First-principles data

We ran DFT-r2SCAN on TaNbS4 in P-3m1 and found that its density is 5.46 g cm⁻³, its E_hull (compound itself excluded from the hull) is 37 meV atom⁻¹, its energy of cohesion is 5.54 eV per atom and its density of states at the Fermi energy is 0.59 per eV per atom.
When La3GaN in Imma is calculated with DFT-r2SCAN, the volume is 26.0 Å^3/atom.
When ZrIrH6 in F-43m is calculated with DFT-r2SCAN, the frequency of the highest optical mode at q = 0 neglecting LO–TO splitting is 1894 cm^-1, the lowest optical phonon frequency is 129 cm^-1 and the in-phase vibration frequency of H and its periodic replicas is 1131 cm^-1.
When Mg2CdSb2 in P3m1 is calculated with DFT-HSE06, the calculated smallest direct band-gap energy Eg,dir is 1.18 eV.
We ran r²SCAN+rVV10 on BiAsTeSe2 in R3m and found that its density is 6.83 g cm⁻³ and its energy of cohesion is 2.86 eV per atom.
We ran phonons alone in PBEsol, at 300 K on Ti2AuN MAX phase and found that its 300 K mean free path of conduction electrons is 10.9 nm.
We ran r²SCAN+rVV10 on 1T'-TaTe2 and found that its hyperbolic window width ΔE is 0.00 eV, its metric chroma (C*) is 4, its CIELAB lightness is 69, its a* (CIE 1976 L*a*b*) is 1, its CIE 1976 colour parameter b* is 4 and its lowest principal plasma energy is 1.40 eV.
When Ca2(CN2)F2 in P-1 is calculated with DFT-HSE06, the low-frequency dielectric constant is 8.4.